Calculated properties

adsorbate-free Ir(111), surface Ir atom (bonded to 9 Ir, and to C and Ir of the adsorbate; 0.2 Å above the adsorbate-free surface's top heavy atom) beside intact adsorbed (1,5-cyclooctadiene)(ethylcyclopentadienyl)iridium, adsorbed at a surface density of 0.63 × 10¹⁴ per cm² by PBEsol ΔSCF on r2SCAN+rVV10 geometries (remark: its lab check passed, but had no case like this; partly dissociated, with a bond stretched by over 18%) -> EB(Ir 4f7/2) (EF = 0, calibrated to one experimental line) 60.51 eV, XPS chemical shift of Ir 4f7/2 from the substrate component -0.30 eV
V_Si near the interface of a pseudomorphic Ge film on Si(001), Δz = 3.4 Å into Si from interface 1, site with coordination 4 (all Si) by HSE06 hybrid DFT (remark: one site in one model; one charge is only metastable; a nearby site is lower; a lower state of another sort isn't counted; the defect moves or rebonds away from this site; this method missed its lab check) -> (-1/-2) charge transition level above the Si VBM 0.85 eV, (-1/-2) charge transition level below the CBM of Si 0.28 eV
bare NiAl(110), ordered monolayer of the thiol C6HF5S (R-SH → RS* + ½ H2, R = pentafluorophenyl), 2.89 molecules per nm², 1 per cell by optB88-vdW on rev-vdW-DF2 geometries (remark: this kind of calculation missed its lab check; such changes were mostly too negative; noisy by about 0.05 eV) -> change in work function after coating (Δφ) 0.11 eV
amorphous indium-gallium oxide (2:1 In:Ga), O atom (bonded to 3 In at 2.08 to 2.23 Å), non-defective cell, melt-quench realization 5 by HSE06 on r2SCAN geometries (remark: such values missed their lab check; a learned potential made the glass) -> C_Q(¹⁷O) 2.07 MHz
clean (110)-oriented InAs surface, reaction Bi (adatom) + As (top layer) → Bi (top layer) + As (adatom) (incorporation of an adatom), in-plane supercell area 1.57 nm² by HSE06-D3(BJ)//r2SCAN+rVV10 (remark: not checked against measurements) -> energy of incorporation, negative when favorable 0.48 eV
amorphous InGaZnO4 with 6.9 OH per nm², Zr atom (in C6H16N2Zr; bonded to 2 N, and to 2 O of the surface) of the adsorbed product of the step O-H* + O-Zr(NEtMe)3* → (O)2Zr(NEtMe)2* + HNEtMe (earlier: Zr(NEtMe)4 binds at O-H and loses NEtMe as HNEtMe), coverage 0.86 per nm² by HSE06 ΔSCF on r2SCAN+rVV10 geometries (remark: its lab check passed, but had no case like this; one small patch, and a learned potential made the glass; the surface is metastable, as it has a lower form; its calibration, in a metal, may not carry over; the product may have lower forms; less sure for a transition metal in a compound) -> EB(Zr 3d5/2) (adsorbate-free surface E_vac = 0, calibrated to one experimental line) 185.26 eV
β-Ga2O3, complex formed by a Be-on-Ga substitution and a Ge-on-Ga substitution, charge +1, spin 1/2, on the Ga site with 4 O at a mean 1.84 Å and the Ga site with 4 O at a mean 1.84 Å, about C1 symmetry, nucleus: Ga with 6 O at 1.94 to 2.09 Å, 4.17 Å from the atom with the most spin by DD-PBE0 on HSE06 geometries (remark: the isotropic part lacks core polarization) -> isotropic hyperfine parameter a(⁶⁹Ga) -3.85 MHz, ⁶⁹Ga anisotropic hyperfine parameter b (A∥ = a + 2b) 0.22 MHz
2H-WSe2, complex formed by a Cl-on-Se substitution and an O-on-Se substitution, 2H polytype, at the measured lattice, charge +1, C3v symmetry, local vibrational mode: the highest of 4 by RPBE -> harmonic wavenumber ν̃ 498 cm-1
second intermediate in the aqueous cleavage of the Si-N bond of Si(OSiH3)3-NHSiH3 (a cluster model of silicon oxynitride) by H2F3⁻, 3 further explicit waters, etchant at 1 mol/L, associative path; at this point: adduct by ωB97M-V/SMD//B3LYP-D4 -> Wiberg index of the scissile Si–N bond to the leaving group 0.46, IAO partial charge of the central Si 1.87 e, q_IAO(leaving N) -0.95 e, WBI of the newly formed Si–F bond 0.48
wurtzite AlN in P63mc, no. 186, K-on-Al substitution, charge -1, spin 1/2, about Cs symmetry, nucleus: Al with 4 N at 1.88 to 1.90 Å, 3.2 Å from the atom with the most spin, mean of 2 alike by r2SCAN on HSE06 geometries (remark: the isotropic part lacks core polarization) -> ²⁷Al Fermi contact coupling A_iso 1.20 MHz, ²⁷Al anisotropic hyperfine constant b (A∥ = a + 2b) 0.50 MHz
amorphous indium-zinc oxide (1:1 In:Zn), O atom (bonded to 3 In and 1 Zn; 2.90 Å from the defect) at interstitial H (charge +1; as a hydroxyl; nearest metals Zn at 2.5 Å, Zn at 2.5 Å, Zn at 2.5 Å, In at 2.7 Å and In at 2.8 Å) by r2SCAN meta-GGA (remark: such values missed their lab check; a learned potential made the glass; includes a lasting rearrangement of the glass) -> C_Q(¹⁷O) -3.04 MHz, EFG tensor asymmetry 0.54
hydroxylated (001) surface of anatase TiO2, bearing 4.7 terminal OH groups per square nanometre, reaction O-H* + TiCp2Me2 → O-Ti(C5H5)2Me* + CH4 (first ligand exchange), in-plane supercell area 1.28 nm² by RPBE//r2SCAN+rVV10 (remark: r2SCAN+rVV10 missed its lab check on barriers) -> energy barrier measured from the adsorbed state 0.42 eV, apparent barrier referenced to separated reactants 0.64 eV, ΔE‡_rev (adsorbed products) 1.75 eV, Ea,overall incl. desorption (largest energy increase from any state to a later one) 0.64 eV
lanthanum interstitial in amorphous Zr2Al2O7, midgap Fermi level by HSE06 on r2SCAN geometries (remark: not checked against measurements; a learned potential made the glass) -> preferred charge state 3 e
α-quartz SiO2 in P3221, Ge on Si's site next to a vacancy of O, net spin 0 μB at charge +2 and 1 μB at charge +1 by DD-r2SCAN (remark: one charge is never the lowest (negative U); an unsure charge correction; such values missed their lab check) -> relaxation energy in charge state +2, from the equilibrium geometry of charge state +1 2.33 eV, relaxation energy in charge state +1, from the equilibrium geometry of charge state +2 3.37 eV
added carbon atom in amorphous MoN, one cell, most favorable site, Mo–2.07/2.10/2.13/2.17/2.22/2.29 Å, ZPE neglected by r2SCAN meta-GGA (remark: not checked against measurements; a learned potential made the glass) -> ΔE_sol per atom at the most stable site, referenced to diamond -0.10 eV
hydroxylated (-111) surface of monoclinic ZrO2 with 4.5 bridging OH groups per nm², N atom (in C4H12HfN2; bonded to 2 C and Hf, and to Zr of the surface) of the adsorbed product of the step O-H* + O-Hf(NMe2)3* → (O)2Hf(NMe2)2* + HNMe2 (earlier: Hf(NMe2)4 binds at O-H and loses NMe2 as HNMe2), adsorbed at a surface density of 0.75 × 10¹⁴ per cm² by HSE06 ΔSCF on r2SCAN+rVV10 geometries (remark: its lab check passed, but had no case like this; the product may have lower forms) -> EB(N 1s) (adsorbate-free surface E_vac = 0, calibrated to one experimental line) 402.68 eV
shorted metal-ferroelectric-metal structure of Pca2_1 Hf0.5Zr0.5O2(001) with Ta-terminated TaN(111) as top and bottom electrodes, 8 cation planes thick, ordered alloy, rock-salt TaN strained to fit the film, abrupt single-domain model, polarization counted from cubic fluorite, with 1/2 O added and 1/2 H added for each outermost cation at its top interface, polarized away from the top interface, at the interface that the polarization points away from by r2SCAN+rVV10 (remark: not checked against measurements; an electrode reconstructed) -> maximum vertical offset Δz of the film's O from its outermost cations (positive toward the electrode) 1.79 angstrom
OH adsorbed on Al/Cu-terminated η2-CuAl(001) (axes b < c < a) by rev-vdW-DF2 (remark: this method missed its lab check) -> formation energy (reference species: H2O(g), H2(g)) -1.44 eV
IrO2 (iridium oxide) in P42/mnm, no. 136, diffusion of interstitial In by RPBE on r2SCAN geometries (remark: not checked against measurements; a structure wasn't relaxed in its final electronic state; too small to resolve in some methods) -> migration barrier Em (∥ [001]) 0.02 eV, migration barrier in all three dimensions 1.16 eV
intermetallic RuTi in Pm-3m, no. 221, Ta-on-Ru substitution by r2SCAN meta-GGA (remark: not checked against measurements) -> dissolution energy of Ta with elemental bulk Ta and Ru as reference states 2.20 eV
bare Ta(110) substrate, ordered monolayer of the phosphonic acid C11H25O3P (R-PO(OH)2 → RPO3H* + ½ H2, R = undecyl) by rev-vdW-DF2 (remark: not checked against measurements; a small difference, which magnifies errors) -> ΔE per added molecule (3.72 → 4.35 molecules/nm², ΔE < 0 favorable) -3.5 eV, ΔE per added molecule (4.35 → 5.21 molecules/nm², ΔE < 0 favorable) -3.5 eV
monoclinic HfO2, complex formed by a Ta-on-Hf substitution and N in an interstitial position, charge -3, spin 1/2, about C1 symmetry, nucleus: Hf with 7 O at 2.04 to 2.65 Å and 1 N at 2.14 Å, 3.02 Å from the atom with the most spin by PBEsol on HSE06 geometries -> spin density integrated over the atom's Voronoi cell 0.058 electrons
layered hexagonal Al0.75Sc0.25N, held flat, with Zr substituted on 6.25% of cation sites and 2.08% of cation sites left vacant for charge compensation, +1% biaxial strain relative to the wurtzite phase's (0001) plane, one Al32Sc12Zr3N48 SQS cell by GGA-PBEsol (remark: not checked against measurements) -> a lattice parameter 3.317 angstrom, lattice parameter c 4.433 angstrom
α-GaN, complex formed by a Cd-on-Ga substitution and a native Ga interstitial, lowest-energy structure taken separately for each charge by r2SCAN meta-GGA (remark: not checked against measurements) -> algebraically smallest eigenvalue of Pij, the elastic dipole tensor, in the 0 charge state (positive if the crystal expands) 21.7 eV, intermediate principal elastic dipole component, charge 0 (sign convention: positive = expansive) 27.1 eV, P1 in the 0 charge state (elastic dipole principal values ordered P1 ≥ P2 ≥ P3, positive for dilatation of the crystal) 46.2 eV
AlH2Cp adsorbed on Al-terminated D023-ZrAl3(110) by rev-vdW-DF2 -> shortest bond between an Al atom of the adsorbate and an Al atom of the surface 2.63 angstrom, nearest surface Zr distance from adsorbate Al 2.78 angstrom, nearest surface Al distance from adsorbate H 1.76 angstrom, internal Al-C bond length of the adsorbate 2.09 angstrom, longest C–C bond in the adsorbed species 1.45 angstrom, internal Al-H bond length of the adsorbate 1.80 angstrom
proton dissociation step [Pd(C2H8N2)(H2O)2]^2+ <=> [Pd(C2H8N2)(OH)(H2O)]^+ + H^+ in water, ligand, in any protonation state: ethylenediamine by r2SCAN-D4/SMD//B3LYP-D4 with no outer waters and a literature proton hydration energy (remark: the same calculation in ωB97M-V/SMD missed its lab check; the method's mean absolute error on like measurements is 4.0 log units) -> negative base-10 logarithm of the acid dissociation constant at 25 °C 3.3
Ga/TiN(100) (single adatom, bare surface) by RPBE (remark: the same calculation in r2SCAN+rVV10 missed its lab check on barriers; the program warned about an electronic state) -> lowest hopping diffusion barrier 0.272 eV
bare (0001) face of beta-Si3N4, Cl atom (in Cl4Si2; bonded to Si, and to Si of the surface; Cl-Si 2.41 Å, Cl-surface Si 2.15 Å; one of 2 alike) of reacted Si2Cl6 (split into Cl4Si2 (on N and Si) and 2 × Cl (on Si)), adsorbed at a surface density of 0.67 × 10¹⁴ per cm² by PBEsol ΔSCF on r2SCAN+rVV10 geometries (remark: not checked against measurements; the surface is metastable, as it has a lower form; other products may be lower) -> Cl 2p3/2 BE shift (reference: Cl attached to Si in Si2Cl6 vapor) -0.86 eV
hydrolytic cleavage of the Si-O linkage of Si(CH2OH)(OH)2-OSiH3 in neutral water (cluster model, low-k film or silane monolayer), neat H₂O, associative path, 3 added explicit H₂O by r2SCAN-D4/SMD//B3LYP-D4 (remark: this method missed its lab check) -> G(reactant complex) − G(separated reactants) at 25 °C 1.3 kJ/mol, ΔGIM relative to the sum of the isolated reactants (adduct intermediate, T = 25 °C) 64.7 kJ/mol, G(product complex) − G(separated reactants) at 25 °C 15.1 kJ/mol
gaseous BCl2(NSi2H6), name: dichloro(disilylamino)borane by G0W0@ωB97X-D3(BJ)//ωB97X-D3(BJ) -> electron binding energy of occupied level 7, numbered downward from the highest with degenerate levels taken together 13.1 eV, electron binding energy of occupied level 8, numbered downward from the highest with degenerate levels taken together 13.1 eV, electron binding energy of occupied level 9, numbered downward from the highest with degenerate levels taken together 13.1 eV, electron binding energy of occupied level 10, numbered downward from the highest with degenerate levels taken together 14.4 eV, electron binding energy of occupied level 11, numbered downward from the highest with degenerate levels taken together 15.4 eV, electron binding energy of occupied level 12, numbered downward from the highest with degenerate levels taken together 16.6 eV
perovskite-phase PbTiO3 with Zr occupying 1 of the Ti sites in 8 formula units, zero applied stress by HSE06 on r2SCAN+rVV10 geometries (remark: not checked against measurements; functionals give different forms of the perovskite cell) -> ΔE vs. 0.875 PbTiO3 (perovskite) + 0.125 PbZrO3 (perovskite) 24.6 meV per formula unit
adlayer of RhCp on Rh(100), slab cell with a surface area of 1.16 nm² by r2SCAN+rVV10//rev-vdW-DF2 (remark: not checked against measurements; at best metastable in rev-vdW-DF2; lies above a mixture of thinner and denser layers in rev-vdW-DF2) -> average formation energy per adsorbed species at 4.3 per square nanometre, referred to solid rhodium and the gases CH4 and H2 5.56 eV